Simulation summary

Calculations on an O atom (bonded to C, and to Hf of the surface; one of 2 alike) of intact adsorbed CO2 on hydroxylated monoclinic HfO2 (-111) facet with 2.3 terminal OH and 2.3 μ-OH groups per nm² (coverage = 0.76/nm2) with r²SCAN+rVV10 (remark: at best metastable, as a reacted form is lower) yield an oxygen–carbon bond length of 1.24 Å, an O–Hf bond length to the surface of 2.35 Å and a z coordinate relative to the highest non-hydrogen atom of the slab without adsorbate of 0.3 Å.
Calculations on an O atom (in C3H9HfO3; bonded to C and Hf; accepting an H bond from O; one of 2 alike) of reacted Hf(OMe)4 (split into C3H9HfO3 (on O and Si) and CH3O (on Si)) on dried amorphous SiO2 substrate with exposed, strained silicon sites and 1.4 × 10¹⁴ free OH groups per cm² (coverage = 0.69/nm2) with r²SCAN+rVV10 (remark: one small patch, and a learned potential made the glass; the surface is metastable, as it has a lower form; other products may be lower) yield an oxygen–carbon bond length of 1.40 Å, an oxygen–hafnium bond length of 1.99 Å, an acceptor···H separation in the H bond accepted from O–H of 1.79 Å and a z coordinate relative to the highest non-hydrogen atom of the slab without adsorbate of -0.4 Å.
With r²SCAN, we obtain for an O–C defect pair (O_i–C_N) in β-Si3N4 (space group P63/m, No. 176) (charge state +1, Cs symmetry) an O-C bond distance at the defect site of 1.239 Å and a total magnetic moment (spin contribution) of 0 μB.
Calculations on an O atom (in C5MoO5; bonded to C, and to 3 Mo of the surface) of the adsorbed product of the step Mo(CO)6 → Mo(CO)5* + CO* on adsorbate-free Mo (110) facet (coverage = 0.89/nm2) with r²SCAN+rVV10 (remark: the product may have lower forms) yield an oxygen–carbon bond length of 1.35 Å, a d_min(O_ads–Mo_surf) of 2.27 Å, a maximum bond length r_max(O–Mo_surf) of 2.35 Å and a z coordinate relative to the highest non-hydrogen atom of the slab without adsorbate of 1.6 Å.
Calculations on an O atom (in C5H7CuO2; bonded to C, and to Ru of the surface) of the adsorbed product of the step Cu(acac)2 → Cu(acac)* + acac* on adsorbate-free Ru (0001) facet (coverage = 0.99/nm2) with r²SCAN+rVV10 (remark: the product may have lower forms) yield an oxygen–carbon bond length of 1.28 Å, an O–Ru bond length to the surface of 2.10 Å and a z coordinate relative to the highest non-hydrogen atom of the slab without adsorbate of 2.1 Å.